Simulation summary

Ti dissolved in dinickel silicide in Pnma, No. 62 (rich limits from the elemental reference phases or the onset of spontaneous vacancy formation, neglecting secondary compound phases) was studied in optB86b-vdW on r2SCAN geometries (remark: the same calculation in r2SCAN missed its lab check), where its equilibrium activation energy of diffusion by Ni vacancies, from its most stable site (Ni-rich) equals 3.93 eV and its equilibrium activation energy of diffusion by Ni vacancies, from its most stable site (Si-rich) equals 1.76 eV. Hf dissolved in nickel monosilicide in Pnma, No. 62 (rich limits from the elemental reference phases or the onset of spontaneous vacancy formation, neglecting secondary compound phases) was studied in RPBE on r2SCAN geometries (remark: the same calculation in r2SCAN missed its lab check; this route is in doubt), where its equilibrium activation energy of diffusion by Ni vacancies, from its most stable site (Ni-rich) equals 5.44 eV and its equilibrium activation energy of diffusion by Ni vacancies, from its most stable site (Si-rich) equals 2.67 eV. Nb dissolved in nickel monoaluminide in Pm3̄m, No. 221 (rich limits from the elemental reference phases or the onset of spontaneous vacancy formation, neglecting secondary compound phases) was studied in RPBE on r2SCAN geometries (remark: the same calculation in r2SCAN missed its lab check; this route is in doubt), where its equilibrium activation energy of diffusion by Ni vacancies, from its most stable site (Ni-rich) equals 5.57 eV, its equilibrium activation energy of diffusion by Al vacancies, from its most stable site (Ni-rich) equals 2.30 eV, its equilibrium activation energy of diffusion by Ni vacancies, from its most stable site (Al-rich) equals 2.45 eV and its equilibrium activation energy of diffusion by Al vacancies, from its most stable site (Al-rich) equals 3.34 eV. Within optB86b-vdW on r2SCAN geometries, K dissolved in Ni₂Al₃ in P3̄m1, No. 164 (rich limits from the elemental reference phases or the onset of spontaneous vacancy formation, neglecting secondary compound phases) (remark: the same calculation in r2SCAN missed its lab check; this route is in doubt) is found to have an equilibrium activation energy of diffusion by Ni vacancies, from its most stable site (Ni-rich) of 4.83 eV, an equilibrium activation energy of diffusion by Al vacancies, from its most stable site (Ni-rich) of 1.87 eV, an equilibrium activation energy of diffusion by Ni vacancies, from its most stable site (Al-rich) of 0.95 eV and an equilibrium activation energy of diffusion by Al vacancies, from its most stable site (Al-rich) of 3.14 eV. Within r2SCAN meta-GGA, Mo dissolved in trinickel silicide in Pm3̄m, No. 221 (rich limits from the elemental reference phases or the onset of spontaneous vacancy formation, neglecting secondary compound phases) (remark: this method missed its lab check; this route is in doubt) is found to have an equilibrium activation energy of diffusion by Ni vacancies, from its most stable site (Ni-rich) of 3.80 eV and an equilibrium activation energy of diffusion by Ni vacancies, from its most stable site (Si-rich) of 1.80 eV.